Task: estimate the r2SCAN+rVV10, from the optical spectrum result for Ba4Bi3HgO12 (R-3c, No. 167).
Answer: plasma energy of the free electrons 2.67 eV